DD-r2SCAN run on o-hafnia (space group Pca21), N_O–Sc_Hf pair, minimum-energy configuration at every charge state (remark: the supercell may bias an open shell's anisotropy; not checked against measurements) finished: lowest principal value of the elastic dipole (positive if it expands the crystal) (charge +3, Fermi level at the valence band top) = 2.2 eV, middle principal value of the elastic dipole (positive if it expands the crystal) (charge +3, Fermi level at the valence band top) = 10.4 eV, highest principal value of the elastic dipole (positive if it expands the crystal) (charge +3, Fermi level at the valence band top) = 17.2 eV
GGA-PBEsol run on hydroxylated (0001) surface of hexagonal La2O3 with 10.0 OH groups per square nanometer, band of the antisymmetric La-O stretch of OH bonded to three La (mixed with the bend of OH bonded to three La; 4 modes per cell), lateral cell size 1.2 nm² (remark: not checked against measurements; one of several forms of this termination; less sure, as it couples to atoms that were held; rough, from few k-points) finished: infrared intensity (per cell, summed over both in-plane directions) = 340 km/mol
DD-PBE0 on HSE06 geometries run on monoclinic ZrO2 (space group P21/c), Cl on O's site next to Si on Zr's site, charge 0, spin 1/2, on the O site with 3 Zr at a mean 2.09 Å, about C1 symmetry, nucleus: Si with 5 O at 1.72 to 1.86 Å and 1 Cl at 2.35 Å, part of the defect, 4.67 Å from the atom with the most spin (remark: this charge is never the stable one; the isotropic part lacks core polarization) finished: isotropic ²⁹Si hyperfine coupling a = -0.13 MHz, axial ²⁹Si hyperfine coupling b (A∥ = a + 2b) = -0.07 MHz
HSE run on wurtzite aluminum nitride, Zr_Al–V_Al pair, charge +1, spin 3/2, about Cs symmetry, nucleus: N with 3 Al at 1.89 to 1.94 Å and 1 Zr at 2.93 Å, 3.55 Å from the atom with the most spin (remark: the ground state is unsure) finished: principal ¹⁴N hyperfine value (smallest in size) = -2.59 MHz, principal ¹⁴N hyperfine value (middle in size) = -2.64 MHz, principal ¹⁴N hyperfine value (largest in size) = 34.0 MHz, core-polarization part of the isotropic ¹⁴N hyperfine coupling = -12.2 MHz
r²SCAN run on bixbyite indium(III) oxide, Zr_In–O_i pair, charge -1, C1 symmetry, local vibrational mode: the 3rd highest of 5, mostly of atoms other than the defect's O (remark: may lie within the host's longitudinal optical band) finished: share of the mode's kinetic energy (on an O 2.46 Å from the defect's O) = 0.37, share of the mode's kinetic energy (on an O 2.54 Å from the defect's O) = 0.15, share of the mode's kinetic energy (on the defect's O) = 0.10, share of the mode's kinetic energy (on a nearby O) = 0.09, share of the mode's kinetic energy (on an O 2.58 Å from the defect's O) = 0.03, share of the mode's kinetic energy (on an O 2.66 Å from the defect's O) = 0.02
G0W0@ωB97X-D3(BJ)//ωB97X-D3(BJ) run on gaseous In(OH)3, name: trihydroxoindium finished: binding energy of occupied level 1 (counted from the highest, with levels of like energy grouped) = 11.5 eV
detailed balance with unit sticking on optB88-vdW//rev-vdW-DF2 run on HF adsorbed on the Al/Ru-terminated RuAl(110) surface (remark: the same calculation in rev-vdW-DF2 missed its lab check on binding energies) finished: log10 of the desorption rate constant in s⁻¹ (200 °C) = 11.2, log10 of the desorption rate constant in s⁻¹ (300 °C) = 11.6, log10 of the desorption rate constant in s⁻¹ (400 °C) = 11.9
RPBE run on W substituting for Cu at the (112)[1-10] symmetric tilt grain boundary in θ-CuAl2, 1.21 solute atoms per nm² (remark: not checked against measurements; may include another fault beside the boundary; a lower structure may exist) finished: segregation energy from the same sort of site in bulk CuAl2 (negative if bound) (most stable site) = -0.71 eV
r²SCAN run on interstitially incorporated Ni in amorphous La2Hf2O7, q = +1, average of the lowest-energy sites of the cells (remark: this method missed its lab check; a learned potential made the glass) finished: distance from Ni to its nearest atom = 1.91 Å
PBEsol on r2SCAN geometries run on monoclinic HfO2(010) between TiN(001) electrodes, O vacancy (4.4 Å into the monoclinic HfO2(010) from the electrode's outer plane; nearest its centre are Hf at 2.1 Å, Hf at 2.1 Å and Hf at 2.1 Å) in a stack (remark: atoms' shifts narrowly missed their lab check; one small model of the interface; the stack has a lower, rebuilt form) finished: initial-state O 1s binding-energy shift caused by the defect (one atom 3.7 Å from the defect's centre) = 0.01 eV, initial-state Hf 4f binding-energy shift caused by the defect (one atom 3.8 Å from the defect's centre) = -0.02 eV, initial-state O 1s binding-energy shift caused by the defect (one atom 3.8 Å from the defect's centre) = -0.05 eV
rev-vdW-DF2 run on reaction HI* → H* + I* on Ru(0001) precovered with 1.3 PhEt per nm², 1.59 nm² cell, PhEt: ethylbenzene (remark: this method missed its lab check on clean surfaces' barriers; any barrier to entering the layer is left out) finished: energy of the transition state relative to the gas-phase reactant = -0.61 eV
ωB97M-V/C-PCM//B3LYP-D4 run on 2HF-mediated cleavage of the Si–O bond in the SiO_xN_y cluster Si(NH2)(OH)2–OSiH3 in aqueous solution, associative route in 1 M pre-associated etchant with 3 extra explicit solvent waters (remark: this method missed its lab check; probably overstates the barrier, as another protonated group would leave first) finished: Gibbs energy barrier at 25 °C (largest rise from the reactants or any minimum reached first) = 48.0 kJ/mol, log10 of the Eyring rate per bond in s⁻¹ (25 °C, 1 mol/L of preassociated etchant) = 4.4